Calculated properties

compound & space group & system & method & remark & result \\
\hline
WMoS$_2$Te$_2$ & P2$_1$/m & - & r2SCAN+D3(BJ) & - & lattice parameter a 6.014 angstrom; lattice parameter b 3.251 angstrom; unit-cell parameter c 14.41 angstrom \\
Nb$_4$Mo$_5$ & I4/mmm & Nb-site vanadium, substitution level 1/12 & r2SCAN meta-GGA & - & mean density of states in a window of roughly ±0.4 eV centred on E$_F$ 0.592 states/eV per atom \\
Ir$_4$Pb$_3$Ge & Pmm2 & - & PET-OMAD-S (machine-learned potential) & doubtful: the cell and its end members may not have kept one structure & energy of mixing ΔE$_{mix}$ (reference states: IrGe and IrPb, both in space group Pnma) 52.75 meV/atom \\
Zr$_3$Fe & P4/mmm & - & MS-B86bl & doubtful: it includes the strain energy of another functional's geometry & formation energy per atom -0.07 eV per atom \\
thortveitite-type Y$_2$Si$_2$O$_7$ & - & Ag$_{\mathrm{Y}}$ defect, 25% Ag-doped & HSE06 hybrid DFT & - & calculated largest energy gap near the Fermi level 3.819 eV; calculated energy gap between occupied and unoccupied states 1.450 eV; M$_{tot}$ per cell 2 μB; highest spin moment of any atom 0.858 μB \\
La$_6$Li$_6$BiSb$_7$ & R3 & - & MACE-MPA-0 (machine-learned potential) & - & transverse elastic wave velocity in the polycrystal 2.082 km/s; Debye temperature from elastic constants 231.6 K \\
KYTe2 & R-3m & - & sX-LDA & - & calculated minimum direct band gap 2.665 eV \\
Ta$_2$Pt$_3$S$_2$Se$_8$ & C2/m & 2D form, number of layers: 1 & N12 & doubtful: it includes the strain energy of another functional's geometry & formation energy per atom -0.48 eV per atom \\
Y$_2$Zn$_4$GaAl$_3$ & P-4m2 & Cd$_{\mathrm{Ga}}$ defect, substitution level 1/4 & MACE-MPA-0 (machine-learned potential) & - & energy of substitution 0.46 eV \\
Cd$_3$SnS$_4$ & P4/mmm & Se$_{\mathrm{S}}$ defect (next to 5 Cd and 1 Sn), substitution level 1/16 & r2SCAN-L & - & mean density of states in a window of roughly ±0.4 eV centred on E$_F$ 0.104 states/eV per atom \\
CrAuF6 & R-3 & Cd substituting for Cr, 1 in 4 & r2SCAN+rVV10 & - & M$_{tot}$ per cell 6 μB; highest spin moment of any atom 1.898 μB \\
HfZrTiNi$_4$AsP$_3$ & Pm & - & SevenNet-0 (machine-learned potential) & - & formation energy per atom -0.96 eV per atom \\